Calculated properties

Calculations on the (001) surface of GeSiO4 in P21 (7.0 Å film) with HSE06@PBE yield an electron affinity (EA) of 4.54 eV.

With r2SCAN, we obtain for Ge2SiC(11-20) in P3m1 (thickness t = 5.3 Å) an electron affinity (EA) of 4.84 eV.

With LDA, we obtain for the (11-20) surface of YScAlN3 in P3m1 (6.3 Å film) an electron affinity (EA) of 2.34 eV.

Calculations on a sheet of SnSSe in Cm (2 layers) with LDA (remark: doubtful) yield an electron affinity (EA) of 5.57 eV.

With rVV10, we obtain for a 2D sheet of Sn2GeZnO4 in Pm (number of layers: 1) (remark: doubtful) an electron affinity (EA) of 2.64 eV.

With PBEsol, we obtain for the (11-20) facet of cesium hexafluorobismuthate (CsBiF6) in R-3 (thickness t = 8.0 Å) an electron affinity (EA) of 6.21 eV.

With PBE, we obtain for a sheet of MoSTe (remark: doubtful) an electron affinity (EA) of 3.39 eV.

Calculations on a 2D sheet of TiHf2S6 in C2/m (2-layer stack) with PBE+D3(BJ) yield an electron affinity (EA) of 5.61 eV.

Calculations on In2CuAuO4(010) in C2/m (thickness t = 6.6 Å) with PBE+D3(BJ) yield an electron affinity (EA) of 4.52 eV.

Calculations on a 2D sheet of GaIn4AlTe3Se3 with r2SCAN (remark: doubtful) yield an electron affinity (EA) of 3.78 eV.

With r2SCAN, we obtain for the (001) surface of Na3SbS4 in I-43m (7.1 Å film) an electron affinity (EA) of 4.00 eV.

Calculations on a 2D sheet of PbSn3Se4 with PBEsol (remark: doubtful) yield an electron affinity (EA) of 3.53 eV.